Q: What does r2SCAN give for Zr3O2 (R-3c)?
A: The ratio of the second-greatest to the greatest of the three principal plasma energies is 0.75, the share of sunlight that a flat surface absorbs is 46 %, the transmittance of daylight through a film 200 nm thick is 0.00 %, the plasmonic quality −ε1/ε2 at 555 nm is 0.00, the reflectance at 555 nm is 48 % and the contrast of the reflectance between polarisations at 555 nm is 8 points.

Task: estimate the HSE06 result for Th3P2N2 (R-3m).
Answer: theoretical least direct gap 1.79 eV

Task: estimate the G0W0 with spin-orbit coupling result for InSbTe (Pnma).
Answer: theoretical band gap 1.06 eV

Task: estimate the r2SCAN result for the V-Zn compound V3Zn (Pm-3n).
Answer: root-mean-square Fermi velocity 1.73 10⁵ m/s, plasma frequency along a 2.53 eV, plasma frequency along b 2.53 eV and plasma frequency along c 2.53 eV

Q: What does HSE06 give for CaSn(AsO4)2 (C2/c)?
A: The theoretical least direct gap is 4.41 eV and the theoretical band gap with spin-orbit coupling is 4.31 eV.

Q: What does r2SCAN give for the Hf-Fe-Ga compound Hf3Fe8Ga (P3m1)?
A: The largest atomic moment is 2.50 μB, the magnetisation is 1.06 T, the size of the spin polarisation at Fermi level is 23 % and the lead of parallel spins over the best other order is 7 meV per magnetic atom.

Task: estimate the HSE06 result for AsIO5 (Cc) (remark: without LO-TO splitting).
Answer: highest zone-center phonon 954 cm⁻¹

Q: What does Boltzmann equation in r2SCAN give for BaTa2O6 (barium metatantalate) (Pbam)?
A: The share of the lattice thermal conductivity that is tunnelling between modes at 300 K by the Boltzmann equation in r2SCAN is 10.08 %, the ratio of the best direction's lattice thermal conductivity to the worst's at 300 K by the Boltzmann equation in r2SCAN is 4.11, the lattice thermal conductivity in r2SCAN at 300 K in the worst direction is 2.22 W/(m K), the mean width of the phonons, as a share of their frequency, at 300 K by the Boltzmann equation in r2SCAN is 2.72 % and the mean lattice thermal conductivity at 300 K by the Boltzmann equation in r2SCAN is 4.71 W/(m K).

Task: estimate the r2SCAN+rVV10 result for AgSnTe2 (P4/mmm).
Answer: density 7.26 g/cm³, energy above competing phases 68 meV/atom, cohesive energy 3.05 eV/atom and states at Fermi level 0.52 per eV per atom

Task: estimate the r2SCAN result for the uranium titanium niobium oxide UTiNb2O10 (Fddd).
Answer: density 5.50 g/cm³, energy above competing phases -7 meV/atom and cohesive energy 6.77 eV/atom

Task: estimate the HSE06+D3 result for BiAsS3 (P21/c).
Answer: volume 22.5 Å³ per atom

Q: What does r2SCAN give for the copper magnesium tin telluride Cu2MgSnTe4 (I-42m)?
A: The density is 5.40 g/cm³, the energy above competing phases is 23 meV/atom and the cohesive energy is 3.11 eV/atom.

Task: estimate the r2SCAN, at 300 K with vibrations result for the scandium zinc nitride Sc2ZnN (Cmcm).
Answer: volume at 300 K with vibrations by r2SCAN 15.24 Å³ per atom

Q: What does r2SCAN+rVV10, harmonic give for Tb4C2N (R-3m) (element: C)?
A: The lowest optical phonon at Γ (negative if imaginary) by r2SCAN is 52 cm⁻¹, the highest phonon at Γ without the LO shift by r2SCAN is 552 cm⁻¹, the lowest phonon among the waves that double the cell (negative if imaginary) by r2SCAN is 3 cm⁻¹, the most imaginary phonon (negative, or 0 if there is none) by r2SCAN is 0 cm⁻¹, the top of the phonon spectrum by r2SCAN is 576 cm⁻¹ and the mean phonon frequency by r2SCAN is 249 cm⁻¹.

Q: What does Boltzmann equation in r2SCAN give for CdZnTeS (R3m)?
A: The share of the lattice thermal conductivity that is tunnelling between modes at 300 K by the Boltzmann equation in r2SCAN is 0.50 %, the ratio of the best direction's lattice thermal conductivity to the worst's at 300 K by the Boltzmann equation in r2SCAN is 1.35, the lattice thermal conductivity in its worst direction at 300 K by the Boltzmann equation in r2SCAN is 8.34 W/(m K), the mean width of the phonons, as a share of their frequency, at 300 K by the Boltzmann equation in r2SCAN is 1.07 % and the mean lattice thermal conductivity in r2SCAN at 300 K is 10.26 W/(m K).

Task: estimate the r2SCAN result for LiPd6Al (Fm-3m).
Answer: volume 14.4 Å³ per atom